Task: estimate the PBEsol on r²SCAN geometries result for Sn diffusion via vacancies in Zr (zirconium) in P6<sub>3</sub>/mmc (occupying the Zr lattice site, associated with a missing Zr atom) (remark: the same calculation in r2SCAN missed its lab check on differences between solutes).
Answer: activation energy of diffusion with equilibrium vacancies 3.03 eV and activation energy of diffusion at a fixed vacancy concentration 0.85 eV

Task: estimate the HSE06 (relaxed in HSE06) + transition-state theory with r²SCAN prefactors result for Cl_i in a-In-Ga-Zn-O (In:Ga:Zn = 2:3:1) (site-averaged) (remark: a learned potential made the glass; not checked against measurements; a lower hop is often missed; one hop doesn't show how mobile it is).
Answer: log10 ν for the lowest-barrier Cl move to another site, ν in s⁻¹, q = -1, at 100 °C -2.4, log10 ν for the lowest-barrier Cl move to another site, ν in s⁻¹, q = -1, at 250 °C 1.9 and log10 ν for the lowest-barrier Cl move to another site, ν in s⁻¹, q = -1, at 400 °C 4.4

Q: What does rev-vdW-DF2 give for lone platinum adatom on suspended monolayer 1H-TaS<sub>2</sub> with a tantalum monovacancy (remark: not checked against measurements; leaving the opening costs more)?
A: The energy barrier for passing through the monolayer from its lowest-energy site is 0.32 eV.

Task: estimate the collision-limit rate theory on PBE0-D3(BJ)//ωB97X-D3(BJ) result for the gas-phase ligand exchange MgCp2 + AlCl3 → MgCpCl + AlCpCl2 (remark: not checked against measurements; no saddle was found, and the real rate may be far lower; the pair may be trapped as a complex).
Answer: common logarithm of an upper bound on the second-order rate coefficient in cm³ molecule⁻¹ s⁻¹ at 100 °C in the infinite-pressure limit -9.6, common logarithm of an upper bound on the second-order rate coefficient in cm³ molecule⁻¹ s⁻¹ at 200 °C in the infinite-pressure limit -9.6, common logarithm of an upper bound on the second-order rate coefficient in cm³ molecule⁻¹ s⁻¹ at 300 °C in the infinite-pressure limit -9.5 and common logarithm of an upper bound on the second-order rate coefficient in cm³ molecule⁻¹ s⁻¹ at 400 °C in the infinite-pressure limit -9.5

Task: estimate the RPBE//r²SCAN+rVV10 result for the etch step *Zn + *OH + HF(g) + NH3(g) → *Zn-F + H2O(g) + NH3(g) (HF turning OH into H2O, with NH3 as the proton's relay, with its F going to Zn) on amorphous InGaZnO<sub>4</sub> with an OH coverage of 6.9 nm⁻² (1.16 nm² slab cell) (remark: not checked against measurements; a better way to the gas may need less; a higher saddle may lie on the way; one patch of a glass that a learned potential made; the saddle covers only a later part of the step; the surface is metastable, as it has a lower form).
Answer: max_(i<j) (E<sub>j</sub> − E<sub>i</sub>) along the reaction path, including desorption 1.19 eV

Q: What does DFT-r2SCAN give for Ag diffusion via vacancies in TiSi<sub>2</sub> (titanium disilicide) in Cmcm (on the Ti site, paired with a V_Ti, axes a < c < b)?
A: The Ag magnetic moment at the saddle point is 0 μB, the saddle-point relaxation volume is 16.1 Å^3, the shortest Ag-Si interatomic distance at the saddle point is 2.52 angstrom and the shortest Ag-Ti interatomic distance at the saddle point is 2.82 angstrom.

Q: What does DFT-r2SCAN give for C substituting for O, with H added, near the a-Al<sub>2</sub>O<sub>3</sub>/a-InGaZnO<sub>4</sub> interface (within non-crystalline InGaZnO<sub>4</sub>, 1.2 Å from interface no. 1) (remark: one site in one model; a metastable level in HSE06; the glass itself may hold the carrier; includes a wider rearrangement of the stack; the same calculation in HSE06 missed its lab check)?
A: The thermodynamic transition level ε(+4/+3) relative to the valence band maximum of amorphous InGaZnO<sub>4</sub> is 1.07 eV.

Q: What does r²SCAN ΔSCF on r²SCAN+rVV10 geometries give for a surface Ta atom (bonded to 3 N, and to N of the adsorbate; 0.1 Å above the adsorbate-free surface's top heavy atom) beside reacted SiMe2(NMe2)2 (split into C4H12NSi (on Ta) and C2H6N (on Ta)) on bare θ-TaN(0001), ending in Ta (coverage 1.12 per nm²) (remark: its lab check passed, but had no case like this; the surface is metastable, as it has a lower form; other products may be lower)?
A: The Ta 4f7/2 chemical shift referenced to the substrate's own Ta 4f7/2 line is -0.79 eV, the Ta 4f7/2 BE shift from the substrate line (initial-state part only) is -0.41 eV and the ΔBE_final(Ta 4f7/2) vs. substrate peak is -0.38 eV.

Task: estimate the rev-vdW-DF2 result for the band of the C-C stretch of CH bonded to two C (the 2nd highest in wavenumber of 4 such; one mode per cell) at the reacting site after the step aniline → NHPh* + H* (aniline dissociates at a bond to H) on clean Co(0001) (0.8 nm² per periodic cell) (remark: the product may have lower forms).
Answer: ⟨d⟩ of the stretching bonds 1.440 angstrom

Task: estimate the ωB97M-V/C-PCM//B3LYP-D4 result for the aqueous oxidation of the Si-Si bond of SiH2F-SiH3 (a cluster model of silicon) by H2O2 with F⁻ (3 further explicit waters, etchant at 1 mol/L, its parts already together, multistep oxidation) (remark: this method missed its lab check; the change with temperature is unreliable).
Answer: log10 of the Eyring rate constant per bond (s⁻¹) at 80 °C and 1 M preassociated etchant 5.2

Task: estimate the DFT-r2SCAN result for an In atom (bonded to 6 O and 1 H; to 6 O without the defect; 1.91 Å from the defect) at interstitial H (charge -1; as H on metal; nearest metals Zn at 1.6 Å, In at 1.9 Å, Zn at 2.1 Å, Zn at 2.6 Å and Zn at 3.2 Å) in amorphous indium-zinc oxide (1:2 In:Zn) (remark: not checked against measurements; a learned potential made the glass; usually not the lowest form at this charge; without the cell's charged background, about 0.2 eV higher per unit of positive charge; with the core hole its sign may differ).
Answer: In 1s binding energy shift in the initial-state approximation, relative to the In mean in the pristine film 0.25 eV and initial-state chemical shift of the In 1s XPS binding energy from the same atom's defect-free value 0.60 eV

Task: estimate the PBEsol on HSE06 geometries result for Cu<sub>Ge</sub> in α-germanium (at the measured lattice, charge -2, spin 1/2, about Cs symmetry, nucleus: Ge with 4 Ge at 2.45 to 2.46 Å, 4.1 Å from the atom with the most spin, mean of 2 alike) (remark: probably depends on the cell's size; sensitive to the k-mesh; the isotropic part lacks core polarization).
Answer: ⁷³Ge isotropic HF parameter a -5.53 MHz and ⁷³Ge dipolar hyperfine constant T (A∥ = a<sub>iso</sub> + 2T) -1.64 MHz

Task: estimate the ωB97M-V/SMD//B3LYP-D4 result for H<sub>3</sub>PO<sub>4</sub>-mediated Si–O bond scission in the SiO<sub>2</sub> model cluster Si(OH)<sub>3</sub>-OSi(OH)<sub>3</sub> in water (with 6 extra explicit water molecules and 1 M etchant, via an associative route) (remark: this method missed its lab check).
Answer: ΔG<sub>RC</sub> relative to isolated reactants (T = 25 °C) 1.2 kJ mol⁻¹, Gibbs energy of activation Δ‡G for TS1 measured from the isolated reactants (formation of the Si-O bond, 25 °C) 57.8 kJ mol⁻¹, ΔG(separated reactants → intermediate adduct) at 25 °C 50.6 kJ mol⁻¹, G(TS2) − G(separated reactants) for Si–O bond breaking with H transfer at 25 °C 68.6 kJ mol⁻¹ and ΔG of the product complex vs. separated reactants (25 °C) 21.5 kJ mol⁻¹

Q: What does ωB97M-V//ωB97X-D3(BJ) give for the product complex of the gas-phase ligand exchange Ti(N(CH3)2)4 + Al(CH3)2Cl → Ti(N(CH3)2)3Cl + Al(N(CH3)2)(CH3)2 (singlet state) (remark: not checked against measurements)?
A: The relative enthalpy at 298 K (vs. separated reactants) is -158.2 kJ mol⁻¹.

Q: What does DFT-r2SCAN give for cleavage along the (110) plane of HfC (hafnium carbide) in Fm-3m (cleaved between atomic layers 1.64 Å apart, each surface terminated by both Hf and C)?
A: The unrelaxed separation energy at an opening displacement of 1.4 Å is 5.585 J m-2, the unrelaxed separation energy at an opening displacement of 1.9 Å is 6.837 J m-2, the unrelaxed separation energy at an opening displacement of 2.6 Å is 7.750 J m-2, the unrelaxed separation energy at an opening displacement of 3.6 Å is 8.230 J m-2 and the unrelaxed cleavage energy at full separation is 8.416 J m-2.

Task: estimate the r²SCAN+rVV10 result for a wurtzite Al<sub>0.67</sub>Sc<sub>0.33</sub>N(0001) capacitor with short-circuited Mo(110) electrodes (8 cation planes thick, ordered alloy with zigzag chains of the rarer cation, bcc Mo strained to fit the film, single domain, with Ga in place of all the outermost cations at its top interface, polarized away from the top interface) (remark: the same calculation in HSE06 missed its lab check; an interface reacted).
Answer: Schottky barrier for electrons Φ<sub>Bn</sub> (P away from the contact) 0.65 eV, φ<sub>Bn</sub> at the interface where P points from the film into the electrode 1.49 eV, hole SBH at the interface on the tail side of the polarization vector 2.80 eV and Φ<sub>p</sub> (P pointing toward the interface) 1.96 eV

Task: estimate the r²SCAN ΔSCF on HSE06 geometries result for an N atom (bonded to 2 H at 1.03 to 1.04 Å, 1 Si at 1.79 Å and 1 Ga at 1.99 Å; bonded to the added H; 1.2 Å into the amorphous Si3N4 from the interface at the metal face (0001) of Al0.25Ga0.75N) at interstitial H (charge +1; 1.8 Å into the amorphous Si3N4 from the interface at the metal face (0001) of Al0.25Ga0.75N) in a stack of Si<sub>3</sub>N<sub>4</sub>/Al<sub>0.25</sub>Ga<sub>0.75</sub>N (polar faces) (remark: atoms' shifts narrowly missed their lab check; one small model of the interface; includes a wider rearrangement of the stack; a bond of the stack has broken; not converged with the cell's size).
Answer: ΔE<sub>B</sub>(N 1s) relative to the same atom in the defect-free system 0.07 eV

Task: estimate the r²SCAN+rVV10 result for dimethylamine on a pristine ZrN(100) surface (adsorbed as the whole molecule, 0.73 per square nanometre).
Answer: E<sub>def</sub>(surface) 0.05 eV, deformation energy of the adsorbate 0.02 eV, interaction energy between the deformed adsorbate and the deformed surface -1.30 eV and nonlocal dispersion contribution to the adsorption energy -0.32 eV

Q: What does DD-PBE0 on HSE06 geometries give for Be on Ga's site next to Ti on Ga's site in beta-Ga2O3 in C2/m (charge +1, spin 1/2, on the Ga site with 4 O at a mean 1.84 Å and the Ga site with 6 O at a mean 2.00 Å, about Cs symmetry, nucleus: Ga with 6 O at 1.94 to 2.10 Å, 4.18 Å from the atom with the most spin, mean of 2 alike) (remark: the isotropic part lacks core polarization)?
A: The isotropic hyperfine parameter a(⁶⁹Ga) is -3.12 MHz and the b(⁶⁹Ga) (axial hf term, A∥ = a + 2b) is 0.22 MHz.

Q: What does PBEsol ΔSCF on r²SCAN+rVV10 geometries give for a C atom (bonded to H and 2 C; one of 5 alike) of intact adsorbed aniline on Cl-terminated Si<sub>0.5</sub>Ge<sub>0.5</sub>(100)-(2×1) (one Cl per dimer atom) (surface coverage 0.82 nm⁻²) (remark: not checked against measurements; one random arrangement of the alloy)?
A: The core-level C 1s binding-energy shift relative to C bonded to H and 2 C in gaseous aniline, a mean over 5 such atoms is 0.32 eV.

Task: estimate the rev-vdW-DF2//r²SCAN+rVV10 result for the etch step HBr(g) → Br (on 3 Ir) + H (on 1 Ir) (HBr breaking its H-Br bond) on clean Ir(111) (1.02 nm² slab cell) (remark: not checked against measurements).
Answer: reaction energy of the same dissociation from separated reactants to the lowest-energy product found (bonding may differ from the equation) -1.67 eV

Q: What does harmonic transition-state theory on rev-vdW-DF2 give for the reaction BH3* → BH2* + H* on Ru(10-15) precovered with 1.8 acac per nm² (1.69 nm² cell, acac: acetylacetonate) (remark: this method missed its lab check on clean surfaces' barriers; the barrier may be too high, as the path starts above the reactants' lowest state)?
A: The decadic logarithm of the forward rate coefficient in s⁻¹ at 200 °C is 9.9, the decadic logarithm of the forward rate coefficient in s⁻¹ at 300 °C is 10.5, the decadic logarithm of the forward rate coefficient in s⁻¹ at 400 °C is 10.9 and the log10 of the backward rate constant in site⁻¹ s⁻¹ at 300 °C and unit coverages is 3.4.

Task: estimate the r²SCAN+rVV10 result for a surface Ta atom (bonded to 10 Ta, and to N of the adsorbate; 0.3 Å above the adsorbate-free surface's top heavy atom; one of 2 alike) beside intact adsorbed SiMe2(NMe2)2 on clean Ta(110) (surface coverage 0.81 nm⁻²) (remark: at best metastable, as a reacted form is lower).
Answer: smallest bond length d(Ta–Ta) 2.83 angstrom, largest bond length d(Ta–Ta) 3.42 angstrom and Ta–N bond length to the adsorbate 2.38 angstrom

Q: What does rev-vdW-DF2//r²SCAN+rVV10 give for the etch step (*P)2(*PH)GaF → the surface without it + GaF(g) (GaF leaving; once the site has reacted with 1 HF) on clean GaP(110) (1.25 nm² slab cell) (remark: not checked against measurements)?
A: The ΔE to the separated products is 2.36 eV and the product desorption energy is 0.85 eV.

Q: What does PBEsol on rescaled r²SCAN geometries give for the bound O–vacancy pair, with the vacancy on the Zr site, in ZrC (zirconium carbide) in Fm-3m (O coordinated to 5 Zr, host C in off-lattice positions, vacancy formation energy included, O referenced to O<sub>2</sub> gas and removed Zr to elemental Zr) (remark: not checked against measurements)?
A: The E<sub>sol</sub> (no ZPE) is 2.35 eV and the solution energy including r2SCAN zero-point energy is 2.37 eV.

Q: What does HISS give for interstitial H in amorphous In-Al-Zn oxide (In:Al:Zn = 3:1:2) (mean over sites) (remark: a learned potential made the glass; not checked against measurements; in r2SCAN it would probably ionise first at some sites)?
A: The minimum single-hop migration barrier of H among metal sites, q = -1 is 0.80 eV.

Task: estimate the DFT-HSE06 result for N<sub>O</sub> in zircon (ZrSiO<sub>4</sub>).
Answer: shortest N–Si bond length, q = -1 1.66 angstrom and magnitude of the N displacement from its lattice site for defect charge -1 0.06 angstrom

Task: estimate the r²SCAN with HSE06 band edges result for vanadium substituting for Al in magnesium aluminate spinel (best-case growth conditions for incorporation, μ_V = -2.66 eV and μ_Al = -4.32 eV with the elemental standard states as zero) (remark: not checked against measurements).
Answer: formation energy (charge +2, Fermi level at VBM) -4.37 eV, formation energy (charge +1, Fermi level at VBM) -2.77 eV, formation energy (charge 0, Fermi level at VBM) 0.30 eV, formation energy (charge -1, Fermi level at VBM) 5.43 eV and formation energy ΔE<sub>f</sub> with the Fermi level at the center of the bandgap 0.30 eV

Task: estimate the RPBE result for interfacial Ni in the Ir(111)/Ta-TaN(0001) coincidence interface (Ta-terminated TaN, WC structure type) (1.02 nm² of interface per solute atom, surface cell ratio 16:13, relative rotation 13.9°, residual TaN strain 2.7% / 2.7%) (remark: the same calculation in r2SCAN missed its lab check; an idealized interface, with no sites tried inside the TaN; the conductor would break within itself first).
Answer: Rice-Wang change in work of separation per solute atom, solute on the Ir fracture surface (negative if embrittling) 0.08 eV

Task: estimate the optB86b-vdW on r²SCAN geometries result for Ca<sub>Al</sub> in Al<sub>3</sub>Sc (scandium trialuminide) in Pm-3m (element-rich limits at μ<sub>i</sub> = μ<sub>i</sub>(pure element) or where a vacancy formation energy reaches zero, other compounds neglected) (remark: not checked against measurements).
Answer: solution energy of Ca under Al-rich conditions, relative to bulk Ca 1.82 eV and solution energy of Ca under Sc-rich conditions, relative to bulk Ca 1.18 eV

Q: What does r²SCAN+rVV10 give for rock salt AlN with Si on 8.33% of the cation sites and C on 8.33% of the anion sites (stress-free, one quasi-random Al44Si4C4N44 cell)?
A: The ECN of C is 5.9 and the average length of bonds to C is 1.996 angstrom.

Q: What does optB88-vdW on rev-vdW-DF2 geometries give for an ordered monolayer of the sulfonic acid C8H18O3S (R-SO3H → RSO3* + H*, R = octyl, H* on a surface anion) on clean GaN(10-10) surface (coverage 4.06 molecules nm⁻², 2 per surface cell) (remark: not checked against measurements)?
A: The ΔE<sub>rxn</sub> per molecule (vs uncoated surface + gas, negative if favourable) is -4.46 eV.